the gas-phase dissociative electron attachment e⁻ + SeMe(NHtBu) → SeMe + NHtBu⁻ was studied in CCSD(T)//ωB97X-D3(BJ) (remark: not checked against measurements), where its 0 K thermochemical limit for the reaction equals 1.52 eV.
the gas-phase dissociative electron attachment e⁻ + SiF3(iPr-amd) → SiF3⁻ + iPr-amd (iPr-amd: N,N'-diisopropylacetamidinato) was studied in ωB97M-V//ωB97X-D3(BJ) (remark: not checked against measurements), where its 0 K thermochemical limit for the reaction equals 2.32 eV.